amorphous SiO2 with 4.1 OH per nm², reaction [CHO2]* + HfCp(NMe2)3 → NMe2* + [CHO2]Hf(C5H5)(NMe2)2 (HfCp(NMe2)3 = (cyclopentadienyl)tris(dimethylamido)hafnium) at a full inhibitor layer of HCOOH (bound by HCOOH + OH* → CHO2* + H2O; 4.1 per nm²), less one molecule per cell,, 1.45 nm² cell by HSE06-D3(BJ)//r2SCAN+rVV10 (remark: not checked against measurements; from a constrained structure, not a true saddle; one patch of a glass that a learned potential made; the slab has a lower form) -> transition-state energy referenced to the reactants at infinite separation -0.23 eV, activation barrier relative to the adsorbed state 0.80 eV
2H-AlN, Ru-on-Al substitution (Ru_Al), in its lowest form at each charge by DD-r2SCAN (remark: not checked against measurements) -> (0/+1) charge transition level above the VBM 3.17 eV, pressure coefficient of ε(+1/0) − EV 7 meV/GPa, ∂(E_CBM − ε(+1/0))/∂P 36 meV/GPa
wurtzite GaN in P63mc, No. 186, Ti_i migration, path: the lowest for long-range travel within one plane, charge +3 by DFT-PBEsol (remark: the supercell may bias an open shell's anisotropy; not checked against measurements) -> lowest principal component of the activation elastic dipole tensor, transition state minus the orientation average of the ground state (positive if the crystal expands) -3.1 eV, ΔP2 (ΔP1 ≤ ΔP2 ≤ ΔP3), principal values of the saddle-point elastic dipole minus the orientation-averaged ground-state dipole, positive = expansive 7.6 eV, largest eigenvalue of ΔPij = Pij(saddle) − ⟨Pij(ground state)⟩ averaged over orientations (positive for lattice expansion) 11.7 eV
a-InGaZnO4 at a low density of 5.53 g/cm³, O atom (of a hydroxyl; neighbours Ga at 1.98 Å (which has 5 O), Zn at 2.04 Å (5 O), Ga at 2.26 Å (5 O); H at 0.967 Å; 0.97 Å from the defect) at interstitial H (charge +1; as a hydroxyl; nearest metals Zn at 2.4 Å, Ga at 2.6 Å, Ga at 2.6 Å, In at 3.1 Å and Zn at 3.2 Å), 1 eV broadening, energy scale calibrated to ZnO's measured peak by r2SCAN with a full core hole (remark: such values missed their lab check; a learned potential made the glass) -> O K-edge absorption onset at a cross section of 0.25 Mb 533.54 eV, normalized first moment of the O K-edge XAS spectrum over 528–548 eV 539.43 eV, location of the 1st of 3 maxima in the O K-edge absorption cross-section 536.8 eV, O K-edge NEXAFS peak energy (2nd peak out of 3) 540.3 eV, hν at O K-edge XAS peak 3 of 3 545.7 eV
a-Al2O3 (7.2 OH/nm²), surface O atom (bonded to H and 2 Al; donating an H bond to Br; 2.4 Å below the adsorbate-free surface's top heavy atom) beside reacted HBr (split into Br (with no bond to the surface) and H (on O)), coverage 0.90 per nm² by r2SCAN+rVV10 (remark: one small patch, and a learned potential made the glass; the surface is metastable, as it has a lower form; other products may be lower) -> bond length d(O-H) 1.00 angstrom, distance from O to its nearest bonded Al neighbour 1.78 angstrom, length of the longest oxygen–aluminum bond 1.80 angstrom, H···acceptor distance of the hydrogen bond donated to Br 2.17 angstrom
Cl/O/Ru(0001) coadsorption system (7.9 Cl/nm² added to 1/4 ML of hcp-site O in a 2×2 pattern), removal of one surface atom as RuOCl4(g), 1.01 nm² cell by rev-vdW-DF2//r2SCAN+rVV10 (remark: not checked against measurements; an upper bound) -> removal energy of the most easily removed site found, with surface species providing any ligands 7.47 eV
GaP in F-43m, No. 216, 30° Shockley partial dislocation, Burgers vector 1/6⟨112⟩, line along ⟨110⟩, glide plane (111), core structure: glide set, with its core atoms paired along the line, dipole array with cores 19 Å apart by DFT (r2SCAN) (remark: not checked against measurements) -> θ_min at the Ga core 88 deg, max. bond angle, Ga dislocation core 128 deg, (ΔV/V_bulk)_min of the atomic Voronoi cells at the Ga core -4.7 %, max[(V_Voronoi − V_bulk)/V_bulk] over atoms at the Ga core 8.5 %
CH3CH2CH2CH(a) → CH3CH2CH2C(a) + H(a) on the W(110) facet by rev-vdW-DF2 (remark: not checked against measurements) -> energy of reaction with all species adsorbed separately -0.83 eV
inward diffusion of F at the Si-terminated tetragonal MoSi2(112) surface, 1.2 F atoms/nm², from its most stable site up to 2.15 Å deep to that 2.15 to 4.3 Å deep by rev-vdW-DF2 + harmonic transition-state theory (remark: not checked against measurements; a host atom moved far off its site) -> decadic logarithm of the 200 °C rate coefficient in s⁻¹ -17.7, decadic logarithm of the 300 °C rate coefficient in s⁻¹ -12.3, decadic logarithm of the 400 °C rate coefficient in s⁻¹ -8.6
gas-phase dissociation PMe2(iPr) → PMe2 + iPr by r2SCAN-D4//ωB97X-D3(BJ) (remark: not checked against measurements) -> bond strength (BDE, 0 K) 2.55 eV
unsaturated bond on a Ga atom bonded to three N atoms, close to the interface of Al2SiO5 on GaN(0001), 0.9 Å into the GaN from interface 1, the Ga face, (0001), of GaN against Al2SiO5, total charge 0, reaction: Ga• + HF → Ga-F + H by RPBE (remark: one path at one site in one model; the start is hardly a minimum; not checked against measurements) -> initial-state energy relative to the isolated neutral dangling bond and gas-phase HF 2.00 eV
Si substituting for Al at the metastable form of the coincidence interface of IrAl(110) with O-terminated α-quartz SiO2(0001), substituting on the most compressed Al site, one solute atom per 1.27 nm², matched at 10:6 surface cells, rotated by 0°, SiO2 strained by 1.4% and -0.6% by DFT (r2SCAN) (remark: not checked against measurements; an idealized interface, with no sites tried inside the SiO2; the partner has distorted; the clean interface may be only metastable; the host has moments that may be an artifact) -> energy of the segregated solute minus that of the solute on a substitutional site in bulk IrAl -0.83 eV
LaPd in Cmcm by DFT-PBEsol (remark: not checked against measurements) -> total Fermi surface area, summed over both spins 25.3 Å⁻², average Fermi velocity 5.68 ×10⁵ m/s, electronic density of states at the Fermi energy, N(EF) 0.701 states/(eV atom)
bare Si(001)-2×1 surface with one Ga atom buried just below the reaction site, reaction Si2H6(g) → Si2H5* + H* (dissociative adsorption) at the two atoms of one dimer (bare Si and bare Si), 2.36 nm² cell by transition-state theory on rev-vdW-DF2//r2SCAN+rVV10 (remark: r2SCAN+rVV10 missed its lab check on barriers) -> log10 of the rate in s⁻¹ per unoccupied site for gas-phase reactant at 1 Torr crossing the barrier at 400 °C 3.3, log10 of the rate in s⁻¹ per unoccupied site for gas-phase reactant at 1 Torr crossing the barrier at 600 °C 2.8, log10 of the rate in s⁻¹ per unoccupied site for gas-phase reactant at 1 Torr crossing the barrier at 800 °C 2.6, log10 of the rate in s⁻¹ per unoccupied site for gas-phase reactant at 1 Torr crossing the barrier at 1000 °C 2.4, log10(k/s⁻¹) from the adsorbed state at 400 °C 10.9, log10(k/s⁻¹) from the adsorbed state at 600 °C 11.1
clean Ir(111) surface, N atom (bonded to 3 Ir of the surface) of adsorbed atomic N, coverage 0.98 per nm² by r2SCAN on r2SCAN+rVV10 geometries -> ground-state q_Bader(N) -0.74 e, Bader atomic charge q(N) in the core-hole final state, hole charge counted -0.83 e, change in adsorbate Bader electron population from the ground state to the core-hole state (overestimates electron transfer) 1.10
the intermediate in the aqueous cleavage of the Al-N bond of Al(OH)2(H2O)-NHAl(OH)2(H2O) (a cluster model of AlN) by HF, 3 further explicit waters, etchant at 1 mol/L, a path on which the metal first binds the new group; at this point: with the bond whole and a new group other than water on the metal by ωB97M-V/SMD//B3LYP-D4 -> Al-N WBO (bond to leaving group) 0.45, net atomic charge of the aluminum centre from intrinsic atomic orbitals 1.58 e, leaving N atom charge (IAO) -1.06 e, Wiberg bond index of the newly formed Al–F bond 0.56
Al at the Σ9 (221)[1-10] symmetric tilt grain boundary in fcc Cu, 1.3 solute atoms per nm² by DFT (r2SCAN) (remark: this method missed its lab check; the solute's site lies off the boundary plane) -> energy change on moving the solute from its most stable bulk Cu site to the most stable segregation site (negative if bound) -0.02 eV
Pd3Si-terminated Fe2P-type Pd2Si(0001) / 2.8 O atoms per nm² / Pd3Si2-terminated Fe2P-type Pd2Si(0001) junction, listed from the bottom up, close-packed rows parallel, the two leads aligned by DFT (r2SCAN) (remark: an idealized interface; a lower structure may exist) -> average QTAIM (Bader) charge of the interlayer O atoms -1.55 e, nearest-neighbor O-Si distance (shortest) 1.62 angstrom, nearest-neighbor O-Pd distance (shortest) 2.27 angstrom
zinc-blende InP in F-43m, No. 216, Sn-on-P substitution (Sn_P), with the pure elements as reservoirs by hybrid DFT (HSE06) (remark: not checked against measurements) -> defect formation energy E^f for a mid-gap Fermi level 2.15 eV, stable charge state q at midgap EF -1 e, E_form at the VBM (q = +1) 2.16 eV, E_form at the VBM (q = 0) 2.28 eV, E_form at the VBM (q = -1) 2.86 eV
adsorbed SiBr2Cl2 on the silicon-terminated (210) surface of TiSi (indexed with b < c < a) by RPBE//rev-vdW-DF2 (remark: the same calculation in rev-vdW-DF2 missed its lab check) -> adsorption energy ΔE_ads (exothermic negative) 0.18 eV, formation energy (gas-phase reference states: HCl, SiH4, HBr, H2) -2.50 eV
H/Si(100)-(2×1) at one H per dimer atom, reaction Si-H* + HfCl4 → Si-Cl* + HfHCl3, 1.18 nm² cell, gas at 10 Pa by transition-state theory on r2SCAN+rVV10 (remark: not checked against measurements) -> activation energy from the local Arrhenius slope for gaseous product desorption at 250 °C 0.58 eV, log10 of the frequency factor for desorption of the gaseous product in s⁻¹ at 250 °C 17.4, log10(k_des/s⁻¹) of the gaseous product at 250 °C 11.9
Si(CH3)3(OCH(CH2N(CH3)2)(CH3)) adsorbed on Ni(111) by RPBE//rev-vdW-DF2 (remark: the same calculation in rev-vdW-DF2 missed its lab check) -> adsorption energy ΔE_ads (exothermic negative) 0.46 eV, formation energy referenced to gas-phase CH4, NH3, H2O, SiH4 and H2 6.68 eV
amorphous indium-gallium oxide (3:1 In:Ga), In atom (neighbours O at 2.07, 2.07, 2.12, 2.18 and 2.34 Å; nearest metal In at 3.08 Å; 3.35 Å from the defect) at interstitial H (charge +1; as a hydroxyl; nearest metals Ga at 2.3 Å, In at 2.6 Å, In at 2.8 Å, In at 3.0 Å and In at 3.0 Å) by DFT (r2SCAN) (remark: such values missed their lab check, which had only other elements; a learned potential made the glass) -> ¹¹⁵In quadrupolar coupling constant C_Q -177 MHz, quadrupole asymmetry parameter η 0.53
HfIr3B4 in P63/m, r2SCAN structure by HSE06 + Boltzmann transport with a constant mean free path (remark: not checked against measurements) -> transverse orbital magnetoresistance Δρ/ρ at Bλ = 100 T nm (averaged over three axes) 0.85 %, transverse orbital magnetoresistance Δρ/ρ at Bλ = 1000 T nm (averaged over three axes) 31 %, longitudinal orbital MR (three-axis average, field × mean free path = 100 T nm) 0.49 %, longitudinal orbital MR (three-axis average, field × mean free path = 1000 T nm) 18 %